Calculated properties

amorphous SiO2 with an OH coverage of 4.1 nm⁻², etch step (*O)3SiF + HCl(g) → (*O)2SiClF + *OH (HCl breaking the Si-O back bond), initial bond lengths at one Si site: Si–F 1.58 Å, Si–O 1.60, 1.61, 1.63 Å, cell area 1.45 nm²; transition-state theory on ωB97M-V//r2SCAN+rVV10 (remark: r2SCAN+rVV10 missed its lab check on barriers; one patch of a glass that a learned potential made; one site of one small amorphous model; the reference surface relaxed to a lower form; the surface is metastable, as it has a lower form); log10 of the rate per empty site in s⁻¹ for gas-phase reactant at 1 Torr crossing the barrier at 25 °C: -17.0; log10 of the rate per empty site in s⁻¹ for gas-phase reactant at 1 Torr crossing the barrier at 250 °C: -8.8; log10 of the rate per empty site in s⁻¹ for gas-phase reactant at 1 Torr crossing the barrier at 600 °C: -4.3; base-10 logarithm of the forward rate constant in s⁻¹ at 25 °C, with the adsorbed state as the initial state: -10.9; base-10 logarithm of the forward rate constant in s⁻¹ at 250 °C, with the adsorbed state as the initial state: -1.0
Mg on the Al site at the 180° domain boundary on the (10-10) plane in wurtzite AlN, zigzag IDB*, εxx = εyy = +4% with z along the polar axis, charge q = -1, 1 defect per 94 Å² of domain wall, wall displaced as a flat plane; HSE06 on r2SCAN+rVV10 geometries (remark: not checked against measurements; uncorrected for its images' field, which can attract the wall); barrier to the wall stepping through the defect in the more favorable direction: 1.837 eV; Eb (wall step through the defect, harder direction): 2.045 eV; overall migration barrier of the domain wall past the defect in the easier direction: 2.123 eV; maximum cumulative energy rise as the domain wall passes the defect, harder direction: 2.131 eV